We ran r2SCAN+U on modified pyrochlore RbFe2F6 and found that its EFG Vzz (Rb) is 2.03 ×10²¹ V/m², its asymmetry parameter of the electric field gradient at Rb is 0.48, its magnitude of the Rb quadrupole coupling constant is 6.54 MHz and its highest NQR transition frequency for Rb is 3.40 MHz. When CsTlV2Br8 in R-3 is calculated with r2SCAN+U+rVV10, the E_hull is 86 meV atom⁻¹, the mass per unit volume is 4.20 g cm⁻³ and the formation energy per atom including spin-orbit coupling is -1.130 eV atom⁻¹. We ran r2SCAN+U on Mn3TiO8 in P63mc and found that its cell volume per atom is 10.4 A^3/atom. When NaGd2OsO6 in P21/c is calculated with DFT (r2SCAN), the theoretical minimum direct energy gap is 1.46 eV and the theoretical SOC-corrected band gap is 1.23 eV.